Calculated properties

rVV10 run on GeSb2Te4 (R3m) finished: average volume per atom = 32.8 Å^3/atom
DFT-HSE06 run on As4S3Se3, two-dimensional crystal (remark: doubtful) finished: ionization energy = 6.40 eV
DFT-PBE run on AlCoCuMn (P4mm) (remark: not the ground state) finished: lowest Γ-point phonon frequency excluding acoustic modes (imaginary reported as negative) = 168.1 cm⁻¹
MACE-MPA-0 (machine-learned potential) run on Mo4SSe7 (P3m1), neutral Se vacancy (site 6 of 7), 36-atom cell, from the pure elements (remark: doubtful: it includes the strain energy of another functional's geometry) finished: formation enthalpy = 2.27 eV